| Formula | Symmetry | Theory | Result |
|---|---|---|---|
| ordered Mg0.5Cd0.5Te | #26 | r2SCAN+rVV10 | mh* along a 1.0 m₀; mh* (∥ b) 1.1 m₀; hole effective mass along c 1.4 m₀ |
| Y2TiMnSi2 | #115 | r²SCAN | color coordinate L* 73; color coordinate a* 0.00; b* coordinate in CIELAB colour space 1; C*ab 1 |
| V2MnCo9 | #123 | r²SCAN | interband ε2 at 0.5 eV 71; interband ε2 at 0.75 eV 63; interband ε2 at 1 eV 57; interband ε2 at 1.25 eV 57; interband ε2 at 1.5 eV 44; interband ε2 at 2 eV 31 |
| Mg2Ir5Si3 | #36 | r²SCAN | first-neighbor distance r(Ir–Si) 2.33 Å; first-neighbor distance r(Mg–Si) 2.61 Å; first-neighbor distance r(Mg–Ir) 2.70 Å |
| LiScVCl6 | #163 | r2SCAN+U | electric field gradient Vzz at Cl -7.72 ×10²¹ V/m²; ηQ(Cl) 0.17; unsigned quadrupole coupling constant (QCC) of Cl 15.3 MHz; highest NQR transition frequency for Cl 7.66 MHz |
| In4Sn2Bi | #166 | r²SCAN | reflectance at a wavelength of 450 nm 85 %; reflectance at a wavelength of 550 nm 85 %; reflectance at a wavelength of 633 nm 85 %; reflectance at a wavelength of 650 nm 86 % |
| BiCdS2Cl | #62 | r²SCAN | electron effective mass along the b axis 0.21 m₀; a-axis electron effective mass 0.52 m₀; electron effective mass along the c axis 3.3 m₀ |
| Pd3Pt4Al2 | #12 | r²SCAN | modulus of rigidity 54.1 GPa; Young's modulus (Y) 150 GPa; ν 0.39; ρ_calc 14.4 g/cm³; K 217 GPa; universal anisotropy index A^U 2.0 |
| ScCuAl5 | #123 | r²SCAN | reflectance at a wavelength of 450 nm 57 %; reflectance at a wavelength of 550 nm 58 %; reflectance at a wavelength of 633 nm 56 %; reflectance at a wavelength of 650 nm 54 % |
| TeSe2 | #166 | r2SCAN+rVV10 | density of states effective mass for electrons 0.099 m₀; conduction-band effective DOS at 300 K 7.8e+17 per cm³; energy separation to the next conduction band 0.92 eV; hole eff. mass 0.60 m₀; density-of-states mass md* for holes 2.4 m₀; effective DOS Nv (T = 300 K) 9.4e+19 per cm³ |
| CrVS3 | #148 | r²SCAN | spacing between the uppermost valence band and the next one of like spin 0.04 eV |
| Na2CeMnSe4 | #10 | r2SCAN shifted to the HSE06 gap | long-wavelength index of refraction 2.64; electronic part of the relative permittivity (εel) 6.97; index of refraction at 589 nm 2.31; zero-frequency electronic birefringence Δn(0) 0.439; birefringence value (Δn) at λ = 589 nm 0.451; E_onset (direct absorption, α = 1/μm) 1.45 eV |